When a neutral Mo vacancy (site 1 of 3) in WMo3Se2Te6 (space group P3m1) (36-atom cell, from the pure elements) is calculated with DFT-PBE (remark: doubtful: it includes the strain energy of another functional's geometry), the ΔEf is 3.07 eV.

When a neutral Sc interstitial in rock-salt ScP (space group Fm-3m) (32-atom cell, P-rich growth conditions) is calculated with SevenNet-l3i5 (machine-learned potential), the ΔEf is 6.08 eV.

We ran PBE+D3(BJ) on neutral In on the As site (next to 1 Ga and 3 In) in Ga2InAs2Sb (space group P3m1) (relative to the pure elements, supercell of 24 atoms) (remark: doubtful: it includes the strain energy of another functional's geometry) and found that its ΔEf is 1.93 eV.

We ran r2SCAN+rVV10 on a neutral O interstitial in NbCrC2 (space group R-3m) (relative to the pure elements, supercell of 28 atoms) (remark: doubtful: it includes the strain energy of another functional's geometry) and found that its ΔEf is 3.34 eV.

When a neutral Si vacancy in HfSiO4 (space group Cmmm) (24-atom cell, from the pure elements) is calculated with DFT-PBE, the ΔEf is 11.58 eV.

We ran DFT-PBE on the neutral Zr vacancy in rock-salt ZrAs (32-atom cell, Zr-rich growth conditions) and found that its ΔEf is 1.56 eV.

We ran DFT-PBEsol on a neutral C interstitial in HgTi2C2 (space group P4mm) (relative to the pure elements, supercell of 40 atoms) (remark: doubtful: it includes the strain energy of another functional's geometry) and found that its ΔEf is 1.85 eV.

When neutral P on the Ga site (site 5 of 5) in ordered GaP0.2As0.8 (space group Cm) (relative to the pure elements, supercell of 30 atoms) is calculated with SevenNet-l3i5 (machine-learned potential), the ΔEf is 1.68 eV.

When a neutral C interstitial in TaZrN2 (space group P-6m2) (relative to the pure elements, supercell of 36 atoms) is calculated with SCAN (remark: doubtful: it includes the strain energy of another functional's geometry), the ΔEf is 5.24 eV.

We ran DFT-PBEsol on a neutral P interstitial in ordered RuP0.5Sb0.5 (space group Pmn2_1) (relative to the pure elements, supercell of 32 atoms) (remark: doubtful: it includes the strain energy of another functional's geometry) and found that its ΔEf is 1.36 eV.

When the neutral Ti vacancy (site 2 of 2) in ordered TiSi0.75Ge0.25 (space group Fmmm) (relative to the pure elements, supercell of 32 atoms) is calculated with DFT-PBE, the ΔEf is 1.54 eV.

We ran DFT-r2SCAN on neutral Zr on the Mg site (4-fold site) in Zr3Mg2O8 (space group P6_3mc) (relative to the pure elements, supercell of 26 atoms) and found that its ΔEf is 0.80 eV.

When neutral W on the Ge site in WGe2 (space group I4/mmm) (27-atom cell, W-rich growth conditions) is calculated with r2SCAN+rVV10 (remark: doubtful: it includes the strain energy of another functional's geometry), the ΔEf is 2.58 eV.

When the neutral Zn vacancy in ZnZr4GeC2 (space group P-6m2) (relative to the pure elements, supercell of 32 atoms) is calculated with MACE-MPA-0 (machine-learned potential), the ΔEf is 1.51 eV.

When neutral P on the As site (site 4 of 4) in ordered AlSb0.5P0.1As0.4 (space group P1) (relative to the pure elements, supercell of 40 atoms) is calculated with SevenNet-0 (machine-learned potential), the ΔEf is -0.10 eV.

When the neutral P vacancy in ordered Ga0.5Al0.5Sb0.25P0.25As0.5 (space group Fmm2) (relative to the pure elements, supercell of 32 atoms) is calculated with DFT-PBEsol (remark: doubtful), the ΔEf is 3.21 eV.

When neutral Ge on the Si site (site 2 of 4) in SnSi4C3Ge2 (space group Cm) (relative to the pure elements, supercell of 30 atoms) is calculated with DFT (LDA), the ΔEf is 0.25 eV.

When a neutral H interstitial in ordered Sn0.5Ge0.25Si0.25O2 (space group Cmmm) (relative to the pure elements, supercell of 24 atoms) is calculated with MACE-MPA-0 (machine-learned potential), the ΔEf is 0.15 eV.

We ran DFT-r2SCAN on neutral Ga on the Sb site (site 7 of 7) in Al3Ga4Sb7 (space group R3m) (relative to the pure elements, supercell of 42 atoms) (remark: doubtful) and found that its ΔEf is 1.90 eV.

We ran vdW-DF-C09 on a neutral Hf interstitial in HfTiSi2 (space group P21/m) (32-atom cell, from the pure elements) (remark: doubtful: it includes the strain energy of another functional's geometry) and found that its ΔEf is 4.38 eV.

When a neutral Zn interstitial in ZnBa2O3 (space group C2/c) (relative to the pure elements, supercell of 24 atoms) is calculated with DFT-PBE (remark: doubtful: it includes the strain energy of another functional's geometry), the ΔEf is 4.06 eV.

When a neutral Ir-on-Al antisite in IrCoAl2 (space group P4/mmm) (32-atom cell, from the pure elements) is calculated with PET-OMat-S (machine-learned potential), the ΔEf is 2.58 eV.

We ran PBE+D3 on a neutral Cu interstitial in CuAl2 (space group P-3m1) (Al-rich limit, 27-atom supercell under +2% (0001) biaxial strain ({111} of the parent cubic lattice)) (remark: doubtful: it includes the strain energy of another functional's geometry) and found that its ΔEf is 1.67 eV.

When a neutral Sc vacancy in ScInN2 (space group C2/m) (32-atom cell, from the pure elements) is calculated with PET-OMat-S (machine-learned potential), the ΔEf is 8.24 eV.

We ran DFT-PBEsol on the neutral Y vacancy in InScYN3 (space group P3m1) (relative to the pure elements, supercell of 24 atoms) and found that its ΔEf is 8.61 eV.

When the neutral Sn vacancy (site 6 of 6) in Sn6Ge3Si5 (space group P1) (relative to the pure elements, supercell of 28 atoms) is calculated with DFT-PBE, the ΔEf is 0.95 eV.

We ran DFT-PBEsol on the neutral Ga vacancy (site 3 of 4) in AlGa2As2Sb (space group P1) (relative to the pure elements, supercell of 24 atoms) (remark: doubtful: it includes the strain energy of another functional's geometry) and found that its ΔEf is 3.01 eV.

When neutral Ge on the Si site (site 2 of 3) in ordered Ge0.625Si0.375 (space group P1) (32-atom cell, Si-rich growth conditions) is calculated with DFT-PBEsol, the ΔEf is -0.04 eV.

We ran PBE+D3(BJ) on a neutral S-on-Ta antisite (next to 6 Se) in TaNbSSe3 (space group P3m1) (36-atom cell, from the pure elements) and found that its ΔEf is 3.91 eV.

We ran r2SCAN+D3(BJ)-ATM on a neutral Sn interstitial in Sn2Si3GeN8 (space group Pm) (28-atom cell, from the pure elements) and found that its ΔEf is 3.50 eV.

We ran DFT-PBEsol on the neutral S vacancy (site 3 of 3) in ordered CdS0.5Se0.5 (space group P3m1) (relative to the pure elements, supercell of 36 atoms) and found that its ΔEf is 2.72 eV.

We ran SevenNet-l3i5+D3(BJ) (machine-learned potential) on the neutral N vacancy (site 4 of 8) in ordered In0.125Ga0.125Al0.75N (space group Pm) (relative to the pure elements, supercell of 32 atoms) and found that its ΔEf is 4.36 eV.